Calculated properties

We ran transition-state theory on rev-vdW-DF2//r²SCAN+rVV10 (no better than guessing on published processes) on the initial uptake of (cyclopentadienyl)tris(dimethylamido)hafnium after the inhibitor bis(dimethylamino)dimethylsilane (100 Pa; a full layer wherever it stays) on pristine W(110) compared to a-SiO2 with a surface OH density of 4.1 per nm² (gas-phase precursor at a pressure of 10 Pa) (remark: this method missed its lab check on sticking probabilities; first steps on ideal surfaces, not a film's selectivity; one patch of a glass that a learned potential made; the slab has a lower form; this approach missed its lab check on selectivity; uptake on SiO2 is rough; uptake on W(110) is rough) and found that its log10 of the relative uptake rate on W(110) versus SiO2 at 150 °C is -8.9 and its log10 of the relative uptake rate on W(110) versus SiO2 at 250 °C is -7.5.